First-principles data

LaEuPo$_2$ (P4/mmm, no. 123) (+0.75% shear strain between [001] and [100]) was studied in TM, where its magnetic moment equals 1.76 μB per atom.